* DyPdAuSi<sub>2</sub> (2 1 3) in No. 119: r²SCAN surface energy γ 1.43 J m-2